Relaxed structures from a DFT study of an adlayer of RuCp on Al/Ru-terminated RuAl(110)

They can include metastable forms and reference structures, such as a clean host or a free molecule. Learned potentials proposed many of the starting structures, and made any amorphous part.

A slab (Al56C30H30Ru62), relaxed in rev-vdW-DF2 with the first 56 atoms held:
178
Lattice="14.6617 0 0 -4.8872 12.0953 0 0 0 25" pbc="T T F"
Al 3.665 0 6
Al 10.996 0 6
Ru 1.222 0.864 6
Ru 8.553 0.864 6
Al 6.109 1.728 6
Al 13.44 1.728 6
Ru 3.665 2.592 6
Ru 10.996 2.592 6
Al 1.222 3.456 6
Al 8.553 3.456 6
Ru -1.222 4.32 6
Ru 6.109 4.32 6
Al 3.665 5.184 6
Al 10.996 5.184 6
Ru 1.222 6.048 6
Ru 8.553 6.048 6
Al -1.222 6.912 6
Al 6.109 6.912 6
Ru 3.665 7.776 6
Ru 10.996 7.776 6
Al 1.222 8.639 6
Al 8.553 8.639 6
Ru -1.222 9.503 6
Ru 6.109 9.503 6
Al -3.665 10.367 6
Al 3.665 10.367 6
Ru 1.222 11.231 6
Ru 8.553 11.231 6
Al 0 0 8.116
Al 7.331 0 8.116
Ru 4.887 0.864 8.116
Ru 12.218 0.864 8.116
Al 2.444 1.728 8.116
Al 9.774 1.728 8.116
Ru 0 2.592 8.116
Ru 7.331 2.592 8.116
Al 4.887 3.456 8.116
Al 12.218 3.456 8.116
Ru 2.444 4.32 8.116
Ru 9.774 4.32 8.116
Al 0 5.184 8.116
Al 7.331 5.184 8.116
Ru -2.444 6.048 8.116
Ru 4.887 6.048 8.116
Al 2.444 6.912 8.116
Al 9.774 6.912 8.116
Ru 0 7.776 8.116
Ru 7.331 7.776 8.116
Al -2.444 8.639 8.116
Al 4.887 8.639 8.116
Ru 2.444 9.503 8.116
Ru 9.774 9.503 8.116
Al 0 10.367 8.116
Al 7.331 10.367 8.116
Ru -2.444 11.231 8.116
Ru 4.887 11.231 8.116
Al 3.663 0.004 10.141
Al 8.507 8.607 10.135
Al 3.678 10.382 10.146
Al 6.1 1.699 10.179
Al 13.451 1.747 10.171
Ru 3.693 2.59 10.212
Al 1.246 3.466 10.151
Al 8.574 3.463 10.186
Ru -1.217 4.295 10.205
Al 3.671 5.181 10.204
Al 11.012 5.19 10.175
Ru 8.548 6.019 10.206
Ru 1.225 6.08 10.228
Al -1.249 6.89 10.16
Al 6.112 6.915 10.199
Ru 3.655 7.779 10.233
Ru 10.981 7.807 10.222
Al 1.226 8.653 10.216
Ru 6.114 9.522 10.214
Al -3.642 10.373 10.2
Al 6.1 12.078 10.19
Ru 1.19 0.846 10.256
Ru 8.566 0.886 10.297
Ru 10.988 2.57 10.306
Ru 6.118 4.297 10.274
Ru -1.21 9.497 10.274
Ru 1.224 11.227 10.261
Ru 8.573 11.241 10.343
Ru 4.874 0.85 12.306
Ru 12.239 0.898 12.327
Al 2.441 1.727 12.269
Ru 0.019 2.608 12.289
Ru 7.31 2.582 12.329
Ru 2.429 4.27 12.264
Ru 9.779 4.31 12.324
Al -0.003 5.174 12.277
Ru -2.433 6.022 12.269
Ru 4.919 6.047 12.293
Al 9.786 6.878 12.26
Ru -0.016 7.728 12.332
Ru 7.354 7.792 12.293
Al 4.933 8.624 12.295
Ru 2.515 9.54 12.327
Ru 9.688 9.461 12.254
Ru 4.878 11.233 12.332
Ru -2.403 11.26 12.327
Al 7.316 0.007 12.426
Al 12.23 3.484 12.428
Al 7.337 5.226 12.409
Al 2.502 6.829 12.384
Al -2.415 8.577 12.363
Al 0.027 10.348 12.421
Al 4.848 3.468 12.458
Al 7.294 10.369 12.454
Al 0.015 0.016 12.625
Al 9.766 1.722 12.586
Ru -3.593 10.075 14.105
Ru 1.425 8.384 14.164
Ru 13.318 1.829 14.396
Ru 6.092 1.903 14.394
Ru 8.232 3.623 14.37
Ru 6.401 12.079 14.397
H 1.136 3.55 14.636
H 3.432 0.521 14.68
H 3.992 10.367 14.732
H 10.811 5.077 14.775
H 8.502 6.494 15.066
H 10.846 7.316 15.192
H 6.406 9.244 15.226
C 4.242 0.939 15.273
C 0.357 3.097 15.25
H -1.247 4.665 15.273
C 9.924 4.769 15.329
H 2.315 5.798 15.274
C 4.797 10.808 15.318
H -1.452 8.568 15.372
H 0.751 11.288 15.441
C 8.712 5.507 15.476
H 4.027 7.868 15.522
C 10.986 8.333 15.546
H 3.638 3.086 15.562
C -0.898 3.682 15.586
C 2.047 6.8 15.607
C 6.073 10.221 15.574
C 5.408 0.229 15.685
H 1.207 1.071 15.677
C 4.353 2.285 15.741
C -2.408 8.998 15.659
H 8.859 0.734 15.809
C 0.393 1.781 15.8
C 2.964 7.901 15.755
C 9.669 0.014 15.908
H 10.453 2.685 15.927
C 9.743 3.504 15.965
C 0.757 7.236 16.035
H 8.903 9.038 15.952
C 9.971 9.235 15.956
H -0.146 6.633 16.06
C 2.23 9.014 16.239
C -2.639 10.307 16.17
C 7.802 4.723 16.256
C -4.054 10.466 16.309
C 13.057 2.759 16.422
C 0.865 8.613 16.387
H -1.887 11.06 16.389
C 6.834 11.142 16.365
C 6.209 1.119 16.476
C 5.549 2.384 16.516
H 6.806 5.045 16.547
H 2.628 9.999 16.464
C 10.917 0.207 16.586
C 13.853 1.586 16.557
C 8.452 3.494 16.584
H 7.833 10.96 16.747
H -4.555 11.359 16.663
H 0.065 9.244 16.764
H 12.116 2.967 16.919
H 7.125 0.844 16.991
H 5.865 3.264 17.064
H 13.609 0.724 17.168
H 11.186 1.064 17.194
H 8.064 2.699 17.21

A slab (Al56C30H30Ru62), relaxed in rev-vdW-DF2 with the first 56 atoms held:
178
Lattice="14.6617 0 0 -4.8872 12.0953 0 0 0 25" pbc="T T F"
Al 3.665 0 6
Al 10.996 0 6
Ru 1.222 0.864 6
Ru 8.553 0.864 6
Al 6.109 1.728 6
Al 13.44 1.728 6
Ru 3.665 2.592 6
Ru 10.996 2.592 6
Al 1.222 3.456 6
Al 8.553 3.456 6
Ru -1.222 4.32 6
Ru 6.109 4.32 6
Al 3.665 5.184 6
Al 10.996 5.184 6
Ru 1.222 6.048 6
Ru 8.553 6.048 6
Al -1.222 6.912 6
Al 6.109 6.912 6
Ru 3.665 7.776 6
Ru 10.996 7.776 6
Al 1.222 8.639 6
Al 8.553 8.639 6
Ru -1.222 9.503 6
Ru 6.109 9.503 6
Al -3.665 10.367 6
Al 3.665 10.367 6
Ru 1.222 11.231 6
Ru 8.553 11.231 6
Al 0 0 8.116
Al 7.331 0 8.116
Ru 4.887 0.864 8.116
Ru 12.218 0.864 8.116
Al 2.444 1.728 8.116
Al 9.774 1.728 8.116
Ru 0 2.592 8.116
Ru 7.331 2.592 8.116
Al 4.887 3.456 8.116
Al 12.218 3.456 8.116
Ru 2.444 4.32 8.116
Ru 9.774 4.32 8.116
Al 0 5.184 8.116
Al 7.331 5.184 8.116
Ru -2.444 6.048 8.116
Ru 4.887 6.048 8.116
Al 2.444 6.912 8.116
Al 9.774 6.912 8.116
Ru 0 7.776 8.116
Ru 7.331 7.776 8.116
Al -2.444 8.639 8.116
Al 4.887 8.639 8.116
Ru 2.444 9.503 8.116
Ru 9.774 9.503 8.116
Al 0 10.367 8.116
Al 7.331 10.367 8.116
Ru -2.444 11.231 8.116
Ru 4.887 11.231 8.116
Al 3.663 0.006 10.14
Al 8.505 8.606 10.132
Al 3.676 10.383 10.146
Al 6.1 1.7 10.181
Al 13.451 1.747 10.172
Ru 3.692 2.591 10.212
Al 1.245 3.466 10.151
Al 8.573 3.463 10.187
Ru -1.218 4.296 10.206
Al 3.67 5.182 10.204
Al 11.011 5.19 10.177
Ru 8.549 6.019 10.206
Ru 1.224 6.082 10.228
Al -1.25 6.891 10.16
Al 6.111 6.915 10.2
Ru 3.654 7.78 10.234
Ru 10.98 7.809 10.222
Al 1.225 8.654 10.216
Ru 6.113 9.523 10.214
Al -3.643 10.374 10.197
Al 6.1 12.079 10.191
Ru 1.19 0.847 10.256
Ru 8.565 0.887 10.296
Ru 10.988 2.571 10.306
Ru 6.117 4.298 10.271
Ru -1.211 9.498 10.277
Ru 1.222 11.228 10.261
Ru 8.572 11.241 10.344
Ru 9.682 9.464 12.248
Ru 4.871 0.853 12.307
Ru 12.237 0.901 12.328
Al 2.437 1.732 12.27
Ru 0.015 2.612 12.29
Ru 7.311 2.587 12.332
Ru 2.427 4.276 12.264
Ru 9.773 4.314 12.327
Al -0.005 5.178 12.275
Ru -2.434 6.028 12.27
Ru 4.912 6.053 12.294
Al 9.787 6.881 12.258
Ru -0.022 7.732 12.333
Ru 7.353 7.8 12.292
Al 4.931 8.628 12.298
Ru 2.512 9.544 12.328
Ru 4.873 11.236 12.331
Ru -2.405 11.263 12.324
Al 7.311 0.013 12.422
Al 12.224 3.491 12.428
Al 7.329 5.234 12.401
Al 2.496 6.836 12.386
Al -2.421 8.583 12.369
Al 0.025 10.353 12.424
Al 4.846 3.473 12.454
Al 7.287 10.376 12.459
Al 0.011 0.025 12.623
Al 9.763 1.726 12.583
Ru -3.613 10.098 14.101
Ru 1.413 8.394 14.166
Ru 11.267 0.01 14.398
Ru 13.302 1.849 14.397
Ru 6.082 1.923 14.394
Ru 8.21 3.658 14.37
H 1.133 3.547 14.639
H 3.455 0.479 14.671
H 3.946 10.426 14.722
H 10.79 5.102 14.793
H 8.489 6.541 15.014
H -1.243 4.697 15.235
H 10.92 7.345 15.213
C 4.246 0.927 15.268
C 0.344 3.112 15.252
C 9.893 4.812 15.337
H 2.228 5.785 15.278
H 6.338 9.276 15.251
C 4.75 10.863 15.312
C 8.683 5.561 15.448
H 3.585 3.062 15.508
H 4.001 7.806 15.516
H -1.449 8.709 15.455
H 0.799 11.317 15.483
C -0.908 3.715 15.565
C 1.991 6.795 15.612
C 10.999 8.371 15.559
C 6.015 10.261 15.587
C 5.427 0.256 15.706
H 1.17 1.086 15.72
C 4.317 2.284 15.71
C -2.431 9.097 15.71
H 8.833 0.803 15.782
C 0.36 1.804 15.823
C 2.941 7.869 15.753
C 9.633 0.073 15.893
H 8.871 8.986 15.883
C 9.929 9.23 15.923
H 10.394 2.738 15.995
C 9.69 3.563 15.999
C 0.716 7.269 16.043
H -0.205 6.694 16.071
C 7.752 4.799 16.226
C 2.242 9.003 16.241
C -2.741 10.4 16.192
C -4.167 10.494 16.276
C 13.027 2.812 16.406
C 0.866 8.643 16.393
H -2.032 11.188 16.427
C 6.779 11.176 16.38
C 6.194 1.181 16.49
C 5.502 2.43 16.497
H 6.752 5.131 16.49
H 2.67 9.975 16.468
C 10.876 0.254 16.583
C 13.81 1.633 16.569
C 8.389 3.574 16.594
H 9.938 11.369 16.586
H 0.089 9.298 16.775
H 7.769 10.981 16.778
H 12.083 3.037 16.889
H 7.111 0.938 17.019
H 5.789 3.331 17.026
H 13.551 0.784 17.192
H 11.152 1.111 17.187
H 7.986 2.796 17.23

A slab (Al56C30H30Ru62), relaxed in rev-vdW-DF2 with the first 56 atoms held:
178
Lattice="14.6617 0 0 -4.8872 12.0953 0 0 0 25" pbc="T T F"
Al 3.665 0 6
Al 10.996 0 6
Ru 1.222 0.864 6
Ru 8.553 0.864 6
Al 6.109 1.728 6
Al 13.44 1.728 6
Ru 3.665 2.592 6
Ru 10.996 2.592 6
Al 1.222 3.456 6
Al 8.553 3.456 6
Ru -1.222 4.32 6
Ru 6.109 4.32 6
Al 3.665 5.184 6
Al 10.996 5.184 6
Ru 1.222 6.048 6
Ru 8.553 6.048 6
Al -1.222 6.912 6
Al 6.109 6.912 6
Ru 3.665 7.776 6
Ru 10.996 7.776 6
Al 1.222 8.639 6
Al 8.553 8.639 6
Ru -1.222 9.503 6
Ru 6.109 9.503 6
Al -3.665 10.367 6
Al 3.665 10.367 6
Ru 1.222 11.231 6
Ru 8.553 11.231 6
Al 0 0 8.116
Al 7.331 0 8.116
Ru 4.887 0.864 8.116
Ru 12.218 0.864 8.116
Al 2.444 1.728 8.116
Al 9.774 1.728 8.116
Ru 0 2.592 8.116
Ru 7.331 2.592 8.116
Al 4.887 3.456 8.116
Al 12.218 3.456 8.116
Ru 2.444 4.32 8.116
Ru 9.774 4.32 8.116
Al 0 5.184 8.116
Al 7.331 5.184 8.116
Ru -2.444 6.048 8.116
Ru 4.887 6.048 8.116
Al 2.444 6.912 8.116
Al 9.774 6.912 8.116
Ru 0 7.776 8.116
Ru 7.331 7.776 8.116
Al -2.444 8.639 8.116
Al 4.887 8.639 8.116
Ru 2.444 9.503 8.116
Ru 9.774 9.503 8.116
Al 0 10.367 8.116
Al 7.331 10.367 8.116
Ru -2.444 11.231 8.116
Ru 4.887 11.231 8.116
Al 3.722 0.036 10.127
Al 8.518 3.42 10.133
Al 3.714 5.218 10.126
Al 11.016 0.001 10.212
Al 6.119 1.731 10.212
Al 13.434 1.721 10.16
Ru 3.643 2.62 10.235
Al 1.189 3.426 10.205
Ru 6.101 4.315 10.185
Al 10.992 5.178 10.201
Ru 1.236 5.998 10.235
Ru 8.564 6.032 10.244
Al -1.184 6.935 10.168
Al 6.122 6.919 10.239
Ru 3.653 7.782 10.19
Al 1.196 8.621 10.175
Al 8.53 8.613 10.189
Ru -1.258 9.529 10.205
Al 3.665 10.345 10.191
Al -3.69 10.362 10.202
Ru 1.261 11.232 10.215
Ru 8.572 0.835 10.261
Ru 1.24 0.851 10.294
Ru 10.984 2.593 10.288
Ru -1.227 4.33 10.271
Ru 11.012 7.777 10.294
Ru 6.125 9.503 10.27
Ru 8.556 11.225 10.299
Ru 2.524 4.379 12.227
Al 0.009 10.353 12.221
Ru -2.35 11.293 12.236
Ru 4.871 0.856 12.276
Ru 7.357 2.664 12.303
Al 4.928 3.41 12.344
Ru 9.66 4.217 12.309
Al 7.261 5.232 12.258
Ru 4.827 5.988 12.299
Ru -2.425 6.081 12.31
Al 9.711 6.934 12.347
Al 2.419 6.98 12.281
Ru 0.003 7.792 12.286
Al 4.778 8.562 12.291
Ru 2.41 9.54 12.324
Ru 4.883 11.162 12.347
Al 7.34 0.085 12.418
Ru 12.217 0.876 12.358
Al 2.46 1.771 12.428
Ru -0.054 2.568 12.377
Al 12.2 3.479 12.393
Al -0.027 5.231 12.409
Ru 7.307 7.835 12.428
Al -2.393 8.65 12.437
Ru 9.773 9.504 12.373
Al -0.006 0.021 12.451
Al 9.753 1.644 12.459
Al 7.347 10.406 12.514
Ru 1.237 3.667 14.126
Ru 10.764 5.312 14.113
H 7.775 7.051 14.108
Ru -3.561 10.449 14.154
Ru 10.83 0.044 14.435
Ru 5.753 9.459 14.388
Ru 3.371 10.746 14.433
H 5.148 6.394 14.606
C 7.01 7.689 14.687
H 0.478 9.846 14.657
H 11.703 2.878 14.863
H 5.866 0.409 15.051
H 2.066 6.353 15.14
C 5.688 7.237 15.06
H 9.952 7.885 15.136
H 3.59 0.05 15.192
C 1.283 10.277 15.243
H 13.57 0.987 15.286
H 1.071 0.96 15.409
C 11.561 1.943 15.396
C 1.8 5.376 15.537
C 10.279 6.926 15.528
C 1.54 11.664 15.458
H -2.157 7.211 15.621
C 7.399 8.72 15.627
H 8.366 9.216 15.641
C -2.142 11.581 15.578
C 12.55 0.956 15.655
H 3.771 4.324 15.692
H -0.432 5.521 15.655
C -3.479 12.061 15.692
C 2.692 4.315 15.827
C 0.462 4.921 15.793
H 8.363 5.769 15.84
C 11.641 6.574 15.796
H 9.379 2.041 15.925
C 9.447 5.81 15.888
C 10.325 1.51 15.976
H 2.294 8.432 15.992
H -1.282 9.546 15.964
C 2.254 9.516 15.954
C -2.142 10.209 15.958
C 11.651 5.224 16.243
C 5.248 8.02 16.153
C -4.286 11.002 16.226
C 1.916 3.199 16.271
C 0.537 3.58 16.286
C 10.296 4.768 16.326
C 2.671 11.76 16.319
C -3.461 9.864 16.395
C 7.06 12.032 16.444
H 12.52 4.635 16.518
C 6.298 8.916 16.518
H 9.33 11.076 16.484
H 2.322 2.245 16.594
H -0.297 2.957 16.6
C 3.106 10.436 16.64
C 10.588 0.278 16.659
H 7.971 0.596 16.693
H 9.982 3.799 16.689
H 4.292 7.921 16.656
H 10.902 8.911 16.815
H 7.543 11.147 16.835
H 3.909 10.163 17.315
H 5.005 11.809 17.262
H 6.259 9.603 17.359

A slab (Al56C30H30Ru62), relaxed in rev-vdW-DF2 with the first 56 atoms held:
178
Lattice="14.6617 0 0 -4.8872 12.0953 0 0 0 25" pbc="T T F"
Al 3.665 0 6
Al 10.996 0 6
Ru 1.222 0.864 6
Ru 8.553 0.864 6
Al 6.109 1.728 6
Al 13.44 1.728 6
Ru 3.665 2.592 6
Ru 10.996 2.592 6
Al 1.222 3.456 6
Al 8.553 3.456 6
Ru -1.222 4.32 6
Ru 6.109 4.32 6
Al 3.665 5.184 6
Al 10.996 5.184 6
Ru 1.222 6.048 6
Ru 8.553 6.048 6
Al -1.222 6.912 6
Al 6.109 6.912 6
Ru 3.665 7.776 6
Ru 10.996 7.776 6
Al 1.222 8.639 6
Al 8.553 8.639 6
Ru -1.222 9.503 6
Ru 6.109 9.503 6
Al -3.665 10.367 6
Al 3.665 10.367 6
Ru 1.222 11.231 6
Ru 8.553 11.231 6
Al 0 0 8.116
Al 7.331 0 8.116
Ru 4.887 0.864 8.116
Ru 12.218 0.864 8.116
Al 2.444 1.728 8.116
Al 9.774 1.728 8.116
Ru 0 2.592 8.116
Ru 7.331 2.592 8.116
Al 4.887 3.456 8.116
Al 12.218 3.456 8.116
Ru 2.444 4.32 8.116
Ru 9.774 4.32 8.116
Al 0 5.184 8.116
Al 7.331 5.184 8.116
Ru -2.444 6.048 8.116
Ru 4.887 6.048 8.116
Al 2.444 6.912 8.116
Al 9.774 6.912 8.116
Ru 0 7.776 8.116
Ru 7.331 7.776 8.116
Al -2.444 8.639 8.116
Al 4.887 8.639 8.116
Ru 2.444 9.503 8.116
Ru 9.774 9.503 8.116
Al 0 10.367 8.116
Al 7.331 10.367 8.116
Ru -2.444 11.231 8.116
Ru 4.887 11.231 8.116
Al 3.699 0.021 10.143
Al 3.706 5.218 10.139
Al 6.108 1.731 10.223
Al 13.402 1.703 10.159
Ru 3.629 2.602 10.22
Ru 10.981 2.585 10.221
Al 1.209 3.44 10.2
Al 8.547 3.445 10.207
Ru -1.199 4.308 10.242
Ru 6.106 4.316 10.182
Al 11.017 5.183 10.179
Ru 1.222 6.012 10.242
Ru 8.575 6.048 10.176
Al -1.225 6.906 10.205
Al 6.12 6.923 10.234
Ru 3.666 7.787 10.201
Ru 11 7.8 10.23
Al 1.22 8.636 10.177
Al 8.515 8.624 10.193
Ru -1.246 9.514 10.234
Al -3.682 10.374 10.215
Al 3.666 10.372 10.246
Ru 1.241 11.228 10.217
Al 10.993 0.002 10.261
Ru 1.221 0.863 10.284
Ru 8.548 0.866 10.293
Ru 6.107 9.511 10.258
Ru 8.555 11.227 10.261
Al 4.896 3.402 12.229
Al 7.36 5.173 12.164
Ru 4.822 0.816 12.283
Ru -0.064 2.545 12.313
Al 12.202 3.443 12.314
Ru 2.516 4.374 12.261
Ru 9.827 4.354 12.267
Ru 4.862 5.995 12.309
Ru 12.195 6.01 12.296
Al 2.457 6.934 12.29
Al 9.771 6.912 12.277
Ru 0.042 7.773 12.267
Al 4.813 8.628 12.313
Al 0.028 10.341 12.291
Ru -2.378 11.273 12.292
Ru 12.225 0.881 12.409
Al 2.44 1.741 12.44
Ru 7.337 2.608 12.379
Al -0.037 5.22 12.444
Ru 7.325 7.736 12.43
Al -2.387 8.549 12.382
Ru 2.419 9.489 12.382
Ru 9.771 9.473 12.357
Al 7.332 10.416 12.378
Al 2.366 12.05 12.432
Al 9.781 12.064 12.414
Al 9.83 1.763 12.452
Ru 4.833 11.267 12.509
H 6.743 3.51 13.924
H 7.955 6.887 13.955
Ru 1.243 3.537 14.108
Ru 6.172 9.323 14.226
Ru -3.373 10.141 14.151
Ru 8.488 0.881 14.451
C 7.245 2.691 14.582
C 7.113 7.34 14.645
H 5.646 5.62 14.72
Ru 3.824 10.254 14.658
Ru 6.063 11.878 14.681
H 13.228 1.816 14.792
H 1.202 8.64 14.786
H 5.519 1.291 14.964
H 9.16 3.745 15.119
H -1.275 8.31 15.124
H 8.887 11.32 15.239
C 6.501 1.659 15.266
C 8.442 2.956 15.343
C 6.188 6.409 15.261
C 12.649 1.149 15.426
H 3.525 7.373 15.35
C 1.997 9.017 15.427
C -1.999 9.03 15.506
H -0.862 10.971 15.492
H 8.516 8.786 15.619
C 7.626 8.17 15.721
C 3.214 8.342 15.733
C -1.769 10.425 15.733
C 8.066 11.874 15.69
H 3.348 4.889 15.774
H 0.871 5.984 15.764
C 2.409 4.355 15.897
C 1.105 4.928 15.877
H 10.861 7.737 15.905
C -3.335 8.719 15.938
H 3.07 2.214 16.045
C 2.259 2.94 16.024
H 1.228 11.02 16.023
C 11.475 1.488 16.146
H 11.002 2.465 16.131
C 0.145 3.87 16.056
H -0.934 3.995 16.099
C 2.014 10.276 16.082
C 0.859 2.646 16.158
C -2.976 10.983 16.237
H 0.418 1.662 16.288
C 7.253 1.288 16.41
C -3.931 9.923 16.389
C 8.431 2.079 16.461
H -3.137 12.026 16.495
C 6.141 6.663 16.633
C 3.979 9.175 16.608
C 7.085 11.368 16.601
H 9.735 10.03 16.808
C 3.241 10.376 16.815
C 11.048 0.326 16.867
C 7.027 7.729 16.925
H 7.052 10.371 17.027
H 4.934 8.915 17.053
H 6.958 0.558 17.156
H 9.167 2.05 17.257
H 5.513 6.145 17.358
H 10.203 0.255 17.541
H 3.544 11.191 17.462
H 7.234 8.121 17.921

A slab (Al56C35H35Ru63), relaxed in rev-vdW-DF2 with the first 56 atoms held:
189
Lattice="14.6617 0 0 -4.8872 12.0953 0 0 0 25" pbc="T T F"
Al 3.665 0 6
Al 10.996 0 6
Ru 1.222 0.864 6
Ru 8.553 0.864 6
Al 6.109 1.728 6
Al 13.44 1.728 6
Ru 3.665 2.592 6
Ru 10.996 2.592 6
Al 1.222 3.456 6
Al 8.553 3.456 6
Ru -1.222 4.32 6
Ru 6.109 4.32 6
Al 3.665 5.184 6
Al 10.996 5.184 6
Ru 1.222 6.048 6
Ru 8.553 6.048 6
Al -1.222 6.912 6
Al 6.109 6.912 6
Ru 3.665 7.776 6
Ru 10.996 7.776 6
Al 1.222 8.639 6
Al 8.553 8.639 6
Ru -1.222 9.503 6
Ru 6.109 9.503 6
Al -3.665 10.367 6
Al 3.665 10.367 6
Ru 1.222 11.231 6
Ru 8.553 11.231 6
Al 0 0 8.116
Al 7.331 0 8.116
Ru 4.887 0.864 8.116
Ru 12.218 0.864 8.116
Al 2.444 1.728 8.116
Al 9.774 1.728 8.116
Ru 0 2.592 8.116
Ru 7.331 2.592 8.116
Al 4.887 3.456 8.116
Al 12.218 3.456 8.116
Ru 2.444 4.32 8.116
Ru 9.774 4.32 8.116
Al 0 5.184 8.116
Al 7.331 5.184 8.116
Ru -2.444 6.048 8.116
Ru 4.887 6.048 8.116
Al 2.444 6.912 8.116
Al 9.774 6.912 8.116
Ru 0 7.776 8.116
Ru 7.331 7.776 8.116
Al -2.444 8.639 8.116
Al 4.887 8.639 8.116
Ru 2.444 9.503 8.116
Ru 9.774 9.503 8.116
Al 0 10.367 8.116
Al 7.331 10.367 8.116
Ru -2.444 11.231 8.116
Ru 4.887 11.231 8.116
Al 3.726 0.042 10.135
Al 3.701 5.216 10.13
Al 6.112 1.729 10.237
Al 13.416 1.708 10.173
Ru 3.631 2.607 10.203
Al 1.193 3.434 10.206
Al 8.516 3.417 10.152
Ru 6.106 4.319 10.168
Al 11.003 5.175 10.198
Ru 1.233 6.006 10.229
Ru 8.58 6.038 10.229
Al -1.18 6.936 10.155
Al 6.118 6.923 10.221
Ru 3.656 7.787 10.196
Al 1.209 8.632 10.186
Al 8.537 8.625 10.185
Ru -1.256 9.533 10.226
Al -3.699 10.357 10.2
Al 3.667 10.359 10.239
Ru 1.237 11.223 10.196
Ru 1.229 0.848 10.292
Ru 8.554 0.855 10.252
Ru 10.996 2.6 10.268
Ru -1.222 4.324 10.288
Ru 11.023 7.777 10.277
Ru 6.116 9.508 10.284
Ru 8.547 11.225 10.289
Al 6.107 12.091 10.257
Al 4.898 3.421 12.202
Ru 2.526 4.364 12.249
Al 7.274 5.198 12.19
Ru -2.364 11.283 12.221
Ru 4.852 0.831 12.315
Ru 9.698 4.268 12.309
Ru 4.829 5.997 12.283
Ru -2.393 6.072 12.292
Al 2.417 6.948 12.288
Al 9.762 6.932 12.327
Ru 0.001 7.779 12.279
Al 4.787 8.57 12.335
Al 0.028 10.346 12.274
Al 2.404 12.035 12.314
Al 14.652 -0.001 12.45
Ru 12.225 0.851 12.406
Al 9.823 1.676 12.366
Al 2.46 1.761 12.393
Ru -0.052 2.55 12.362
Ru 7.318 2.622 12.427
Al 12.202 3.448 12.434
Al 0.003 5.215 12.422
Ru 7.33 7.795 12.371
Al -2.399 8.638 12.435
Ru 2.408 9.488 12.383
Ru 9.784 9.509 12.378
Al 7.331 10.4 12.51
Ru 4.863 11.157 12.501
H 7.944 6.916 13.892
H 6.734 3.519 13.959
Ru 1.235 3.582 14.133
Ru 10.853 5.3 14.124
Ru 8.405 0.999 14.219
Ru -3.487 10.457 14.162
Ru 5.929 9.342 14.422
C 7.237 7.595 14.54
H 4.666 1.862 14.636
C 6.81 2.556 14.627
Ru 3.564 10.589 14.677
Ru 5.877 12.056 14.672
H 5.416 6.267 14.752
H 0.962 8.959 14.83
H 13.513 1.231 14.886
H 2.91 0.719 15.15
C 6.01 7.108 15.127
C 5.589 2.034 15.203
H 11.354 2.768 15.196
H 2.347 6.125 15.211
H 10.3 7.91 15.247
H 8.7 9.151 15.231
C 7.758 8.632 15.401
H -0.749 10.418 15.377
C 12.65 0.974 15.495
H -1.846 7.012 15.5
C 1.677 9.471 15.472
H 0.933 11.596 15.548
C 1.946 5.191 15.591
H -0.253 5.614 15.627
C 10.575 6.921 15.6
C -2.409 11.905 15.553
C 11.51 1.809 15.681
C 7.749 2.689 15.724
H 8.634 3.313 15.65
C -1.765 10.649 15.665
H 3.764 3.899 15.825
C 0.553 4.905 15.782
C 11.918 6.455 15.756
C 2.686 4.025 15.9
H 3.137 7.848 15.912
C 1.649 10.842 15.858
H 0.383 0.438 16.044
H 8.599 5.912 16.029
C 9.685 5.865 15.999
C 2.832 8.878 16.046
C -3.764 11.744 15.991
C 11.855 5.102 16.183
C -2.7 9.719 16.211
C 7.547 11.869 16.224
C 1.756 3.012 16.301
C 0.441 3.558 16.259
C 5.773 7.859 16.299
H 8.227 11.029 16.252
H 12.692 4.444 16.377
C 10.481 4.754 16.363
C -3.927 10.393 16.435
H -0.47 3.03 16.527
H -2.485 8.692 16.476
C 6.834 8.789 16.475
C 10.602 1.139 16.562
C 5.782 1.851 16.577
H 2.02 2.018 16.645
C 2.77 11.092 16.708
H 10.126 3.807 16.752
C 3.508 9.879 16.814
H 9.659 1.521 16.934
C 7.093 2.264 16.906
H 9.858 9.957 16.904
C 6.284 11.97 16.887
H 4.94 7.717 16.98
H 2.986 12.033 17.202
H 5.054 1.438 17.275
H 6.938 9.464 17.319
H 4.39 9.733 17.425
H 5.839 11.239 17.552
H 7.514 2.288 17.913
